{"compound": "V2S9", "space_group": "C2/c", "method": "r2SCAN+rVV10", "linear pressure coefficient of Eg [meV/GPa]": -77.9, "calculated volumetric deformation potential of the energy gap [eV]": 1.32, "calculated volume deformation potential of the minimum direct band gap [eV]": 1.40, "logarithmic volume derivative of the magnetic moment": 1.26, "K [GPa]": 16.9}
{"compound": "Ba2Rh2Sn", "space_group": "C2/c", "method": "r2SCAN", "average Bader charge of Ba [e]": 1.13, "average Bader charge of Rh [e]": -1.02, "average Bader charge of Sn [e]": -0.21}
{"compound": "K4As2O7", "space_group": "#15", "method": "r2SCAN shifted to the HSE06 gap", "long-wavelength limit of the optical refractive index n∞": 1.57, "ion-clamped dielectric constant": 2.46, "589 nm refractive index": 1.58, "birefringence in the long-wavelength limit": 0.020, "double refraction for 589 nm light": 0.020, "Abbe's number": 53}
{"compound": "zirconium nitride", "space_group": "#194", "method": "r2SCAN", "Zr 4d projected DOS at the Fermi level (states/eV per Zr atom)": 0.40, "N 2p projected DOS at the Fermi level (states/eV per N atom)": 0.077}